Relaxed structures from a DFT study of an SnS-type monolayer of SiTe

They can include metastable forms, forms that only their symmetry keeps from distorting, and reference structures, such as a clean host or a free molecule. Many lattices were held, and may come from another functional.

A free-standing sheet (2 Si and 2 Te atoms), relaxed in r2SCAN+rVV10 with the lattice free:
4
Lattice="4.3243 0 0 0 4.0714 0 0 0 17" pbc="T T F"
Te 0.02 0 7.067
Si 2.535 2.036 7.33
Si 0.373 0 9.67
Te 2.182 2.036 9.933

A free-standing sheet (2 Si and 2 Te atoms), relaxed in r2SCAN+rVV10:
4
Lattice="4.3243 0 0 0 4.0714 0 0 0 17" pbc="T T F"
Te 0.02 0 7.088
Si 2.535 2.035 7.35
Si 0.373 0 9.691
Te 2.182 2.036 9.953

A free-standing sheet (2 Si and 2 Te atoms), relaxed in r2SCAN+rVV10:
4
Lattice="4.3243 0 0 0 4.0714 0 0 0 17" pbc="T T F"
Te 0.196 0 7.042
Si 2.358 2.036 7.359
Si 0.197 0 9.641
Te 2.359 2.036 9.958

A free-standing sheet (2 Si and 2 Te atoms), relaxed in r2SCAN+rVV10:
4
Lattice="4.3243 0 0 0 4.0714 0 0 0 17" pbc="T T F"
Te 1.335 0 6.757
Si 2.705 2.036 8.148
Si 4.174 0 8.852
Te 1.22 2.036 10.243

A free-standing sheet (2 Si and 2 Te atoms), relaxed in r2SCAN+rVV10 with the lattice free:
4
Lattice="4.116 0 0 0 4.116 0 0 0 17" pbc="T T F"
Te 0.187 0 7.024
Si 2.245 2.058 7.364
Si 0.187 0 9.636
Te 2.245 2.058 9.976

A free-standing sheet (2 Si and 2 Te atoms), relaxed in r2SCAN+rVV10 with the lattice free:
4
Lattice="4.1606 0.0108 0 0.0108 4.1606 0 0 0 17" pbc="T T F"
Te 0.109 4.07 7.047
Si 2.366 2.177 7.347
Si 0.28 0.092 9.653
Te 2.184 1.995 9.953

A free-standing sheet (2 Si and 2 Te atoms), relaxed in r2SCAN+rVV10:
4
Lattice="4.3243 0 0 0 4.0714 0 0 0 17" pbc="T T F"
Te 0.197 3.94 7.057
Si 2.359 2.168 7.346
Si 0.197 0.132 9.654
Te 2.359 1.904 9.943

A free-standing sheet (2 Si and 2 Te atoms), relaxed in r2SCAN+rVV10 while held at one point of the path of reversal:
4
Lattice="4.3243 0 0 0 4.0714 0 0 0 17" pbc="T T F"
Te 0.196 3.939 7.077
Si 2.359 2.168 7.367
Si 0.196 0.133 9.675
Te 2.359 1.904 9.964

A free-standing sheet (2 Si and 2 Te atoms), relaxed in r2SCAN with the lattice free:
4
Lattice="4.39 0 0 0 4.0728 0 0 0 17" pbc="T T F"
Te 0.005 0 7.079
Si 2.589 2.036 7.321
Si 0.394 0 9.679
Te 2.2 2.036 9.921

A free-standing sheet (2 Si and 2 Te atoms), relaxed in r2SCAN:
4
Lattice="4.39 0 0 0 4.0728 0 0 0 17" pbc="T T F"
Te 0.005 0 7.099
Si 2.589 2.036 7.342
Si 0.395 0 9.699
Te 2.2 2.037 9.942

A free-standing sheet (2 Si and 2 Te atoms), relaxed in r2SCAN:
4
Lattice="4.39 0 0 0 4.0728 0 0 0 17" pbc="T T F"
Te 0.2 0 7.048
Si 2.394 2.036 7.357
Si 0.2 0 9.643
Te 2.394 2.036 9.952

A free-standing sheet (2 Si and 2 Te atoms), relaxed in r2SCAN:
4
Lattice="4.39 0 0 0 4.0728 0 0 0 17" pbc="T T F"
Te 1.363 0 6.769
Si 2.742 2.036 8.148
Si 4.243 0 8.852
Te 1.231 2.036 10.231

A free-standing sheet (2 Si and 2 Te atoms), relaxed in r2SCAN with the lattice free:
4
Lattice="4.1459 0 0 0 4.1459 0 0 0 17" pbc="T T F"
Te 0.188 0 7.032
Si 2.261 2.073 7.367
Si 0.188 0 9.633
Te 2.261 2.073 9.968

A free-standing sheet (2 Si and 2 Te atoms), relaxed in r2SCAN with the lattice free:
4
Lattice="4.1807 0.014 0 0.014 4.1807 0 0 0 17" pbc="T T F"
Te 0.107 4.085 7.051
Si 2.384 2.195 7.345
Si 0.287 0.097 9.655
Te 2.191 2.001 9.949

A free-standing sheet (2 Si and 2 Te atoms), relaxed in r2SCAN:
4
Lattice="4.39 0 0 0 4.0728 0 0 0 17" pbc="T T F"
Te 0.2 3.934 7.064
Si 2.395 2.175 7.344
Si 0.2 0.139 9.656
Te 2.395 1.898 9.936

A free-standing sheet (2 Si and 2 Te atoms), relaxed in r2SCAN while held at one point of the path of reversal:
4
Lattice="4.39 0 0 0 4.0728 0 0 0 17" pbc="T T F"
Te 0.199 3.932 7.084
Si 2.396 2.175 7.365
Si 0.199 0.141 9.677
Te 2.395 1.897 9.957

A free-standing sheet (2 Si and 2 Te atoms), relaxed in PBEsol with the lattice free:
4
Lattice="4.1541 0 0 0 4.066 0 0 0 17" pbc="T T F"
Te 0.076 0 7.041
Si 2.378 2.033 7.357
Si 0.301 0 9.643
Te 2.153 2.033 9.959

A free-standing sheet (2 Si and 2 Te atoms), relaxed in PBEsol:
4
Lattice="4.1541 0 0 0 4.066 0 0 0 17" pbc="T T F"
Te 0.076 0 7.062
Si 2.379 2.032 7.378
Si 0.301 0.001 9.664
Te 2.153 2.034 9.98

A free-standing sheet (2 Si and 2 Te atoms), relaxed in PBEsol:
4
Lattice="4.1541 0 0 0 4.066 0 0 0 17" pbc="T T F"
Te 0.189 0 7.03
Si 2.266 2.033 7.368
Si 0.189 0 9.632
Te 2.266 2.033 9.97

A free-standing sheet (2 Si and 2 Te atoms), relaxed in PBEsol:
4
Lattice="4.1541 0 0 0 4.066 0 0 0 17" pbc="T T F"
Te 1.272 0 6.746
Si 2.61 2.033 8.12
Si 3.999 0 8.88
Te 1.182 2.033 10.254

A free-standing sheet (2 Si and 2 Te atoms), relaxed in PBEsol with the lattice free:
4
Lattice="4.0853 0 0 0 4.0853 0 0 0 17" pbc="T T F"
Te 0.186 0 7.025
Si 2.228 2.043 7.374
Si 0.186 0 9.626
Te 2.228 2.043 9.975

A free-standing sheet (2 Si and 2 Te atoms), relaxed in PBEsol with the lattice free:
4
Lattice="4.0988 0.0035 0 0.0035 4.0988 0 0 0 17" pbc="T T F"
Te 0.127 4.036 7.034
Si 2.301 2.114 7.362
Si 0.249 0.063 9.638
Te 2.174 1.988 9.966

A free-standing sheet (2 Si and 2 Te atoms), relaxed in PBEsol:
4
Lattice="4.1541 0 0 0 4.066 0 0 0 17" pbc="T T F"
Te 0.189 3.97 7.038
Si 2.266 2.129 7.36
Si 0.189 0.096 9.64
Te 2.266 1.937 9.962

A free-standing sheet (2 Si and 2 Te atoms), relaxed in PBEsol while held at one point of the path of reversal:
4
Lattice="4.1541 0 0 0 4.066 0 0 0 17" pbc="T T F"
Te 0.189 3.97 7.059
Si 2.266 2.127 7.381
Si 0.189 0.096 9.66
Te 2.266 1.938 9.983

A free-standing sheet (2 Si and 2 Te atoms), relaxed in LDA with the lattice free:
4
Lattice="4.1306 0 0 0 4.0471 0 0 0 17" pbc="T T F"
Te 0.078 0 7.048
Si 2.363 2.024 7.355
Si 0.298 0 9.645
Te 2.143 2.024 9.952

A free-standing sheet (2 Si and 2 Te atoms), relaxed in LDA:
4
Lattice="4.1306 0 0 0 4.0471 0 0 0 17" pbc="T T F"
Te 0.078 0 7.069
Si 2.363 2.022 7.376
Si 0.297 0.001 9.665
Te 2.143 2.024 9.973

A free-standing sheet (2 Si and 2 Te atoms), relaxed in LDA:
4
Lattice="4.1306 0 0 0 4.0471 0 0 0 17" pbc="T T F"
Te 0.188 0 7.037
Si 2.253 2.024 7.366
Si 0.188 0 9.634
Te 2.253 2.024 9.963

A free-standing sheet (2 Si and 2 Te atoms), relaxed in LDA:
4
Lattice="4.1306 0 0 0 4.0471 0 0 0 17" pbc="T T F"
Te 1.262 0 6.754
Si 2.598 2.024 8.117
Si 3.973 0 8.883
Te 1.178 2.024 10.246

A free-standing sheet (2 Si and 2 Te atoms), relaxed in LDA with the lattice free:
4
Lattice="4.0632 0 0 0 4.0632 0 0 0 17" pbc="T T F"
Te 0.185 0 7.032
Si 2.216 2.032 7.371
Si 0.185 0 9.629
Te 2.216 2.032 9.968

A free-standing sheet (2 Si and 2 Te atoms), relaxed in LDA with the lattice free:
4
Lattice="4.0781 0.0023 0 0.0023 4.0781 0 0 0 17" pbc="T T F"
Te 0.126 4.017 7.041
Si 2.287 2.102 7.36
Si 0.247 0.062 9.64
Te 2.164 1.979 9.959

A free-standing sheet (2 Si and 2 Te atoms), relaxed in LDA:
4
Lattice="4.1306 0 0 0 4.0471 0 0 0 17" pbc="T T F"
Te 0.188 3.953 7.045
Si 2.253 2.118 7.359
Si 0.188 0.094 9.641
Te 2.253 1.93 9.955

A free-standing sheet (2 Si and 2 Te atoms), relaxed in LDA while held at one point of the path of reversal:
4
Lattice="4.1306 0 0 0 4.0471 0 0 0 17" pbc="T T F"
Te 0.188 3.953 7.066
Si 2.253 2.116 7.38
Si 0.188 0.094 9.662
Te 2.253 1.93 9.976

A free-standing sheet (6 Si and 6 Te atoms), loosely relaxed in r2SCAN+rVV10:
12
Lattice="12.9729 0 0 0 4.0714 0 0 0 17" pbc="T T F"
Te 0.899 3.757 6.178
Te 5.093 3.893 6.831
Si 6.886 1.892 7.407
Te 9.147 3.996 7.406
Si 0.568 1.625 7.795
Si 11.301 2.578 8.306
Si 4.393 3.997 9.313
Si 12.563 0.116 9.495
Te 2.638 1.937 9.499
Te 6.735 1.825 10.03
Si 8.64 3.953 9.953
Te 10.959 1.704 10.741

A free-standing sheet (8 Si and 8 Te atoms), loosely relaxed in r2SCAN+rVV10:
16
Lattice="8.6486 0 0 0 8.1428 0 0 0 17" pbc="T T F"
Te 0.145 4.029 7.067
Te 4.465 4.032 7.068
Te 0.141 8.103 7.068
Te 4.469 8.1 7.067
Si 2.661 2 7.329
Si 6.988 1.999 7.327
Si 2.663 6.071 7.328
Si 6.986 6.071 7.329
Si 0.499 4.036 9.668
Si 4.825 4.035 9.67
Si 0.501 8.107 9.67
Si 4.823 8.107 9.668
Te 2.307 1.993 9.93
Te 6.628 1.996 9.929
Te 2.303 6.067 9.929
Te 6.632 6.064 9.93
